Simulation summary

[r2SCAN with semicore states] InGaZnO4 (amorphous), O atom (bonded to 2 In and 2 Ga at 1.87 to 2.26 Å), non-defective cell, melt-quench realization 8 (remark: such values missed their lab check; a learned potential made the glass): quadrupole coupling C_Q of ¹⁷O = 1.75 MHz
[r2SCAN with semicore states] non-crystalline In–Ga–Zn oxide with [In]:[Ga]:[Zn] = 2:1:2, O atom (bonded to 2 In and 1 Ga at 1.86 to 2.05 Å), non-defective cell, melt-quench realization 1 (remark: such values missed their lab check; a learned potential made the glass): quadrupole coupling C_Q of ¹⁷O = 5.32 MHz
[r²SCAN] non-crystalline In–Ga–Zn oxide with [In]:[Ga]:[Zn] = 1:2:1, O atom (bonded to 1 In and 2 Ga; 2.89 Å from the defect) at an O vacancy (charge +2; the missing O was bonded to 2 Ga and 1 Zn; nearest metals Zn at 2.2 Å, Ga at 2.3 Å, Ga at 2.3 Å, Ga at 3.0 Å and Ga at 3.2 Å) (remark: such values missed their lab check; a learned potential made the glass): quadrupole coupling C_Q of ¹⁷O = 6.47 MHz, field-gradient asymmetry η = 0.24
[HSE06 on r2SCAN geometries] amorphous ternary oxide containing indium and gallium in a mole ratio of 1 to 2, O atom (bonded to 2 In and 1 Ga; 3.99 Å from the defect) at an O vacancy holding one H (charge -1; as H on metal; the missing O was bonded to 4 Ga; nearest metals Ga at 1.7 Å, Ga at 2.0 Å, Ga at 2.2 Å, Ga at 2.2 Å and Ga at 3.3 Å) (remark: such values missed their lab check; a learned potential made the glass; it may ionize in a larger cell; metals trap two of the electrons, and in HSE06 such forms are almost never as stable as charge +1): quadrupole coupling C_Q of ¹⁷O = 6.54 MHz
[LAK on r2SCAN geometries] non-crystalline In–Ga–Zn oxide with [In]:[Ga]:[Zn] = 2:2:1, O atom (bonded to 1 In and 2 Ga at 1.81 to 2.12 Å), non-defective cell, melt-quench realization 2 (remark: such values missed their lab check; a learned potential made the glass): quadrupole coupling C_Q of ¹⁷O = -3.98 MHz
[LAK on r2SCAN geometries] non-crystalline In–Ga–Zn oxide with [In]:[Ga]:[Zn] = 1:1:4, O atom (bonded to 4 Zn; 3.46 Å from the defect) at an O vacancy (charge +2; the missing O was bonded to 4 Zn; nearest metals Zn at 2.0 Å, Zn at 2.1 Å, Zn at 2.2 Å, Zn at 2.8 Å and Zn at 3.3 Å) (remark: such values missed their lab check; a learned potential made the glass): quadrupole coupling C_Q of ¹⁷O = -2.67 MHz
[r2SCAN with semicore states] non-crystalline In–Ga–Zn oxide with [In]:[Ga]:[Zn] = 5:1:6, O atom (bonded to 1 In, 1 Ga and 2 Zn at 1.82 to 2.32 Å), non-defective cell, melt-quench realization 1 (remark: such values missed their lab check; a learned potential made the glass): quadrupole coupling C_Q of ¹⁷O = -2.25 MHz
[HSE06 on r2SCAN geometries] non-crystalline In–Ga–Zn oxide with [In]:[Ga]:[Zn] = 4:2:3, O atom (bonded to 1 In and 3 Zn at 2.00 to 2.08 Å), non-defective cell, melt-quench realization 5 (remark: such values missed their lab check; a learned potential made the glass): quadrupole coupling C_Q of ¹⁷O = -2.16 MHz
[HSE06 on r2SCAN geometries] non-crystalline In–Ga–Zn oxide with [In]:[Ga]:[Zn] = 2:1:1, O atom (bonded to 3 In and 1 Zn; 3.37 Å from the defect) at an O vacancy (charge +2; the missing O was bonded to 1 In and 2 Ga; nearest metals Ga at 2.3 Å, In at 2.5 Å, Ga at 2.6 Å, In at 3.1 Å and In at 3.6 Å) (remark: such values missed their lab check; a learned potential made the glass): quadrupole coupling C_Q of ¹⁷O = -3.76 MHz
[HSE06 on r2SCAN geometries] amorphous ternary oxide containing indium and gallium in a mole ratio of 1 to 1, O atom (bonded to 1 In and 2 Ga; 2.87 Å from the defect) at an O vacancy holding one H (charge -1; as H on metal; the missing O was bonded to 3 In and 1 Ga; nearest metals In at 2.0 Å, Ga at 2.1 Å, In at 2.2 Å, In at 2.4 Å and Ga at 3.2 Å) (remark: such values missed their lab check; a learned potential made the glass; it may ionize in a larger cell; metals trap two of the electrons, and in HSE06 such forms are almost never as stable as charge +1): quadrupole coupling C_Q of ¹⁷O = 4.26 MHz
[r²SCAN] amorphous In-Ga-Zn oxide (In:Ga:Zn = 3:1:2), O atom (bonded to 2 In and 1 Ga; 3.04 Å from the defect) at an O vacancy holding two H (charge +2; as one H on metal and a hydroxyl; the missing O was bonded to 4 In; nearest metals In at 2.0 Å, In at 2.2 Å, In at 2.3 Å, In at 2.5 Å and Ga at 3.5 Å) (remark: such values missed their lab check; a learned potential made the glass; includes a lasting rearrangement of the glass): quadrupole coupling C_Q of ¹⁷O = 4.45 MHz, field-gradient asymmetry η = 0.81
[r²SCAN] non-crystalline In–Ga–Zn oxide with [In]:[Ga]:[Zn] = 10:1:1, O atom (bonded to 4 In at 2.16 to 2.22 Å), non-defective cell, melt-quench realization 4 (remark: such values missed their lab check; a learned potential made the glass): quadrupole coupling C_Q of ¹⁷O = 2.38 MHz, field-gradient asymmetry η = 0.60